First-principles data

We ran r²SCAN on H interstitial in low-density amorphous InGaZnO4 (5.53 g/cm³) (168-atom model no. 2) (remark: a learned potential made the glass; not checked against measurements; the RPA puts such levels lower in energy; the trap may ionise in a larger cell) and found that its (+1/-1) charge transition level below the conduction band minimum, between the most stable site of each charge state is -0.78 eV.

We ran r2SCAN on HSE06 geometries on La on the Hf site paired with a H interstitial defect in monoclinic hafnium(IV) oxide (charge -1, spin 1/2, about C1 symmetry, nucleus: O with 4 Hf at 2.12 to 2.22 Å, 2.15 Å from the atom with the most spin) (remark: this charge is never the stable one; in a test radical the isotropic part was over 25% off the all-electron value) and found that its ¹⁷O isotropic hyperfine coupling constant is -5.63 MHz and its uniaxial hyperfine constant b of the oxygen-17 nucleus (A∥ = a + 2b) is -3.31 MHz.

We ran PBEsol on a Ge interstitial defect in α-aluminum(III) oxide in R-3c (minimum-energy geometry along the jump path) (remark: a rival form or path lies close; not checked against measurements) and found that its relaxation volume (charge state +4, electron reservoir at the VBM) is 17.7 Å3 and its Ω_rel for q = +4 with EF at the conduction-band minimum is 50.5 Å3.

When a free-standing 0.57 nm diameter [10-10] nanowire of TaN in P-6m2 (12 atoms per repeat, as Ta6N6) is calculated with r²SCAN (remark: magnetic here, unlike the bulk, perhaps spuriously; not relaxed again in its lowest spin state), the mean change in bond length after relaxation, relative to the as-cut structure is -5.6 % and the max. NW cross-sectional width (nucleus to nucleus) is 5.1 Å.

When a Ga atom (neighbours O at 1.80, 1.87 and 1.88 Å; H at 1.67 Å; nearest metal Zn at 3.04 Å; 1.67 Å from the defect) at an O vacancy holding one H (charge 0; as H on metal; the missing O was bonded to 3 In and 1 Ga; nearest metals In at 2.0 Å, Ga at 2.1 Å, In at 2.2 Å, In at 2.3 Å and Zn at 3.2 Å) in amorphous oxide with a metal composition of In:Ga:Zn = 3:1:2 is calculated with LAK on r2SCAN geometries (remark: not checked against measurements; a learned potential made the glass; it may ionize in a larger cell; the isotropic part lacks core polarization; this form is never the stable one in HSE06), the A_iso(⁶⁹Ga) is 193 MHz, the smallest-magnitude ⁶⁹Ga A-tensor principal value is 177 MHz, the ⁶⁹Ga hyperfine principal value (intermediate in magnitude) is 178 MHz and the largest-magnitude ⁶⁹Ga A-tensor principal component is 225 MHz.

We ran r2SCAN+rVV10 on single Ti atom on unsupported 1H-phase WSe2 monolayer with one W atom removed (adsorbed from above) and found that its QB(Ti) is 1.57 e, its μ_Ti (Hirshfeld) is 0.32 μ_B, its total spin magnetic moment is 2 μ_B, its minimum Ti–Se distance is 2.53 Å and its minimum Ti–W distance is 3.28 Å.

When one In atom on suspended single-layer 1T-TiS2 with a closest-spaced pair of V_S, one per face is calculated with RPBE on r2SCAN+rVV10 geometries (remark: not checked against measurements; the empty opening is metastable; assumes that the spin changes freely), the Eb for penetration through the sheet, from the landing site is 1.87 eV.

When rutile-type TiO2 with 1 substitutional Al on the Ti sublattice and 1 interstitial H per 8-formula-unit cell (lowest-energy configuration found, (101) film epitaxially strained to IrO2, space group P1, ideal rutile axes, single domain at 0 K and constant strain) is calculated with LDA (remark: the same calculation in r2SCAN+rVV10 missed its lab check; for one orientation of the dopants; undoped rutile TiO2 comes out much too soft), the out-of-plane εr between E = −1 and +1 MV/cm is 114, the electric-field-induced polarisation at 1 MV/cm along the stiffer of the two film-normal directions is 9.85 μC cm⁻² and the stored energy density at an out-of-plane field of 1 MV/cm in the stiffer direction is 4.75 J/cm³.

When O on the P site paired with O on the P site in zinc-blende indium monophosphide (lowest formation energy configuration for each q) is calculated with HSE06, the (+2/0) charge transition level above the VBM at -1.5% hydrostatic volume change is 0.612 eV, the (+2/0) charge transition level above the VBM at +1.5% hydrostatic volume change is 0.713 eV, the charge transition level ε(+2/0) relative to the VBM at -2% biaxial strain in the (001) plane, most favorable defect orientation is 0.520 eV, the charge transition level ε(+2/0) relative to the VBM at +2% biaxial strain in the (001) plane, most favorable defect orientation is 0.602 eV, the (+2/0) charge transition level above the VBM at -1% strain under uniaxial stress along [110], most favorable defect orientation is 0.595 eV and the (+2/0) charge transition level above the VBM at +1% strain under uniaxial stress along [110], most favorable defect orientation is 0.646 eV.

When the aqueous cleavage of the Si-F bond of Si(OH)3-F by HO2⁻ (keeping its O-O bond) (3 further explicit waters, etchant at 1 mol/L, associative path) is calculated with r2SCAN-D4/SMD//B3LYP-D4 (remark: this method missed its lab check), the free energy of the pre-reaction complex with respect to the isolated reactants at 25 °C is -27.0 kJ/mol, the activation free energy from the separated reactants to the first transition state (Si–O bond formation) at 25 °C is 3.6 kJ/mol, the Gibbs free energy of the intermediate (adduct) relative to the separated reactants at 25 °C is -22.4 kJ/mol, the ΔG‡(TS2) with respect to the separated reactants for Si–F bond scission at 25 °C is 6.3 kJ/mol and the ΔGPC relative to isolated reactants (T = 25 °C) is -23.6 kJ/mol.

When a C atom (bonded to H and 2 O, and to Si of the surface) of intact adsorbed HCOOH on bare Si(100), with buckled dimers (p(2×2)) (coverage 0.85 per nm²) is calculated with r2SCAN ΔSCF on r2SCAN+rVV10 geometries (remark: at best metastable, as a reacted form is lower), the binding energy Eb of the carbon 1s level with respect to the vacuum level of the surface without adsorbates (calibrated to one measured line) is 291.45 eV.

When an Al atom (bonded to 5 O at 1.80 to 1.93 Å; 3.0 Å into the amorphous Al2O3 from the electrode's outer plane) in a stack of amorphous Al2O3 capacitor with W(110) electrodes and 6.2 excess O atoms per nm² is calculated with PBEsol ΔSCF on r2SCAN geometries (remark: atoms' shifts narrowly missed their lab check; one small model of the interface; the stack has a lower, rebuilt form; the shift's zero is unsure by a few tenths of an eV; the frozen core made Al's shifts 12% off in test molecules), the Al 2p peak shift toward higher binding energy from the average position in a-Al2O3 at 3 to 5.5 Å from the metal surface is -0.52 eV, the initial-state part of the Al 2p XPS chemical shift, measured from the mean peak position 3–5.5 Å away from the metal in the amorphous Al2O3 is -0.38 eV and the final-state term of ΔEB(Al 2p) relative to the mean line 3–5.5 Å from the metal in a-Al2O3 is -0.14 eV.

We ran HSE06-D3(BJ)//r2SCAN+rVV10 on the reaction Hf* + 4 F* + 2 Zn(C2H5)2(g) → Hf vacancy + HfF2(C2H5)2(g) + 2 ZnF(C2H5)(g) at a top Hf atom (originally bonded to 6 F) on amorphous-state HfF4 (cell area 1.39 nm²) (remark: r2SCAN+rVV10 missed its lab check on which materials etch; one site of one small amorphous model) and found that its overall energy of reaction per atom etched is 4.91 eV.

We ran PBEsol on zinc blende GaN doped with Ge on 18.8% of cation sites, charge-compensated by cation vacancies on 6.25% of cation sites (cell and ions relaxed to zero stress, single Ga36Ge9N48 SQS cell) (remark: the same calculation in HSE06 missed its lab check) and found that its calculated E_gap (counting any defect levels) is 0.7 eV.

We ran r²SCAN on C on Si's site next to interstitial O in beta-Si3N4 in P63/m (charge -2) and found that its Bader atomic charge at a single Si site (distance to defect centre: 4.0 Å) is 3.07 e, its Bader atomic charge at a single N site (distance to defect centre: 4.1 Å) is -2.31 e and its Bader atomic charge at a single Si site (distance to defect centre: 4.2 Å) is 3.07 e.

When the gas-phase insertion PtCl2(CO)2 + SiCl2 → Pt(SiCl3)Cl(CO)2 is calculated with PBE0-D3(BJ)//ωB97X-D3(BJ) (remark: the same calculation in ωB97M-V missed its lab check on transition metals' reaction enthalpies), the enthalpy of reaction at 298 K is -271.5 kJ/mol.

We ran r2SCAN ΔSCF on r2SCAN+rVV10 geometries on a surface O atom (bonded to Si, and to Si of the adsorbate; level with the adsorbate-free surface's top heavy atom) beside the adsorbed product of the step O-Si(SiCl3)Cl2* + NH3 → O-Si(SiCl3)Cl(NH2)* + HCl (earlier: Si2Cl6 binds at O-H and loses Cl as HCl; SiCl3 = trichlorosilyl) on α-cristobalite SiO2 (101) with silanol number αOH = 4.9 nm⁻² (single silanols) (surface concentration Γ = 0.61 nm⁻²) (remark: its lab check passed, but had no case like this; the product may have lower forms) and found that its binding energy Eb of the oxygen 1s level with respect to the vacuum level of the surface without adsorbates (calibrated to one measured line) is 538.09 eV, its O 1s BE shift from the substrate signal is 0.11 eV, its O 1s BE shift from the substrate line (initial-state part only) is 0.28 eV and its final-state (screening) contribution to the O 1s binding energy shift from the substrate line is -0.17 eV.

We ran transition-state theory on r2SCAN+rVV10 (no better than guessing on published processes) on the initial uptake of (1-ethyl-1,4-cyclohexadiene)(ethylbenzene)ruthenium after the inhibitor ethanol (100 Pa; a full layer wherever it stays) on bare TiN(100) versus amorphous Si3N4 with 4.3 NH2 and 4.3 NH per nm² (precursor at 10 Pa) (remark: this method missed its lab check on sticking probabilities; first steps on ideal surfaces, not a film's selectivity; one patch of a glass that a learned potential made; the limits are for a further step that takes 1 s or no time; the slab has a lower form; this approach missed its lab check on selectivity; uptake on Si3N4 is rough; uptake on TiN(100) may be too low) and found that its lower end of the estimated range of log10 of the TiN(100) versus Si3N4 uptake-rate ratio at 150 °C is -52.8 and its log10 of the TiN(100)/Si3N4 uptake rate ratio, upper limit, at 150 °C is -50.5.

We ran r2SCAN-D4//ωB97X-D3(BJ) on the gas-phase dissociative ionization e⁻ + Ga(tBu) → Ga + tBu⁺ + 2 e⁻ (remark: not checked against measurements) and found that its thermochemical onset at 0 K is 8.69 eV.

We ran HISS on V_O near the interface of amorphous HfO2 deposited on monolayer WSe2 (a-HfO2 side, 1.5 Å from interface 2, site with 3 Hf nearest neighbors) (remark: one site in one model; a nearby site is lower; a lower state of another sort isn't counted; a lower structure may be missing; the same calculation in HSE06 missed its lab check) and found that its effective correlation energy U for defect charge q = +1 is 0.06 eV.

When an In atom (bonded to 6 O at 2.15 to 2.63 Å) in amorphous oxide with a metal composition of In:Ga:Zn = 1:1:4 (sample 2, generated by quenching, no defect introduced) is calculated with r2SCAN with semicore states (remark: such values missed their lab check, which had only other elements; a learned potential made the glass), the quadrupole coupling constant C_Q of ¹¹⁵In is 62 MHz.

When [Ir(NH3)5(H2O)]^3+ + NH3 <=> [Ir(NH3)6]^3+ + H2O (aqueous) is calculated with PBE0-D3(BJ)/SMD//B3LYP-D4 with 12 explicit outer waters (remark: the same calculation in ωB97M-V/SMD missed its lab check; the method's mean absolute error on like measurements is 2.2 log units), the base-10 logarithm of the binding constant K at 25 °C is 8.0.

We ran r²SCAN on ScPdSn in P-62c (crystal structure from r2SCAN) and found that its vF (Fermi-surface average) is 3.23 ×10⁵ m/s.

We ran B2GP-PLYP-D3(BJ)//ωB97X-D3(BJ) on gaseous SiF3(OiPr) (name: trifluoro(isopropoxy)silane) (remark: not checked against measurements; the ion is at best metastable; a dipole-bound anion wouldn't show in this basis) and found that its adiabatic electron affinity is -0.79 eV.